B on Si's site with added H near the SiO2/Si(001) interface, model 3, 3.5 Å into the Si from interface 1 by HSE06 (remark: one site in one model; this method missed its lab check) -> Fermi energy relative to the Si VBM at which charge states 0 and -1 are equally stable 1.00 eV
Si(001)/Si4O5N2 system, Si dangling bond (backed by three Si, a centre of the Pb family) with added O near the interface, 0.9 Å into the Si from interface 1 by r2SCAN (remark: one site in one model; one charge is only metastable; a lower structure may be missing; the passivant also bonds to other atoms; its rebonding leaves an atom further out short of a bond; the same calculation in HSE06 missed its lab check) -> Fermi energy relative to the Si VBM at which charge states +1 and 0 are equally stable -0.06 eV, Fermi energy relative to the Si VBM at which charge states 0 and -1 are equally stable 0.78 eV
near-interface N vacancy in Si3N4/Si(001), 2.1 Å into the amorphous Si3N4 from interface 1 by HISS (remark: one site in one model; one charge is only metastable; the same calculation in HSE06 missed its lab check) -> Fermi energy relative to the Si VBM at which charge states 0 and -1 are equally stable 1.70 eV
threefold-coordinated Si site (two Si neighbors, one O neighbor) with S added to its dangling bond near the HfO2/Si(001) boundary, 0.5 Å into the Si from interface 1, the upper (001) face of Si against HfO2 by HISS (remark: one site in one model; a metastable level in HSE06; a lower structure may be missing; the passivant also bonds to other atoms; the defect moves or rebonds away from this site; the same calculation in HSE06 missed its lab check) -> Fermi energy relative to the Si VBM at which charge states +1 and 0 are equally stable 0.59 eV
interstitial O near the interface of ZrO2/SiO2 on Si(001), 0.9 Å into the amorphous SiO2 from interface 1, the upper (001) face of Si against SiO2, bonded to 2 Si at charge +1, bonded to 2 Si at charge -2 by TASK (remark: one site in one model; one charge is only metastable; its rebonding leaves an atom further out short of a bond; the defect moves or rebonds away from this site; not converged with the cell's size; its depth differs with its charge; the same calculation in HSE06 missed its lab check) -> Fermi energy relative to the Si VBM at which charge states +1 and -2 are equally stable -0.35 eV, Fermi energy relative to the Si VBM at which charge states -1 and -2 are equally stable -1.55 eV
near-interface Si dangling bond (back-bonds: 2 Si, 1 O) + S, HfO2/SiO2/Si(001), 0.6 Å into the Si from interface 1, the upper (001) face of Si against SiO2 by HSE06 (remark: one site in one model; a lower structure may be missing; the passivant also bonds to other atoms; its rebonding leaves an atom further out short of a bond; this method missed its lab check) -> Fermi energy relative to the Si VBM at which charge states 0 and -1 are equally stable 0.42 eV